Computed values

Compound; Symmetry; Case; Theory; Result
Na3TaSe4; I-43m, cubic; -; r2SCAN meta-GGA; "crystallographic density D_x 4.51 g/cm3; cohesion energy 3.82 eV per atom"
BaZrCl6; R-3, rhombohedral; -; HSE06 hybrid DFT; calculated VBM–CBM gap 4.92 eV
Ag2PdO4; P42/mmc; no spin; GGA-PBE; incompressibility 132 GPa
ThFeC; P42/mmc, tetragonal; -; r2SCAN meta-GGA; "maximum on-site magnetic moment 2.00 μ_B; absolute DOS spin polarization at E_F 0.0 %"